[ωB97M-V/SMD//B3LYP-D4] fourth transition state in the aqueous cleavage of the Si-N bond of Si(NH2)2(OH)-NHSiH3 (a cluster model of silicon nitride) by water (helped by H2PO4⁻), 3 further explicit waters, etchant at 1 mol/L, associative path; at this point: H transfer: Si-N Wiberg bond order (bond to the leaving group) = 0.66, charge of the central Si in Knizia's intrinsic atomic orbital scheme = 1.75 e, q_IAO(leaving N) = -1.19 e
[ωB97M-V/SMD//B3LYP-D4] aqueous Si(NH2)2-NH in the ring Si(NH2)2NH(SiH2NH)2, prior to attack on the bond marked by the dash: Si-N Wiberg bond order (bond to the leaving group) = 0.75, charge of the central Si in Knizia's intrinsic atomic orbital scheme = 1.74 e, q_IAO(leaving N) = -1.21 e, E(HOMO) = -9.247 eV, lowest unoccupied molecular orbital (LUMO) energy (state may be diffuse) = 0.803 eV